First-principles data

| Formula | System | Theory | Remark | Isotropic ²⁵Mg hyperfine coupling a [MHz] | Axial ²⁵Mg hyperfine coupling b (A∥ = a + 2b) [MHz] |
|---|---|---|---|---|---|
| rock-salt MgO | Ge replacing Mg, charge +1, spin 1/2, about Oh symmetry, nucleus: Mg with 6 O at 2.07 to 2.15 Å, 4.24 Å from the atom with the most spin, mean of 6 alike | DD-PBE0 on HSE06 geometries | this charge is never the stable one; the isotropic part lacks core polarization | -4.03 | -0.34 |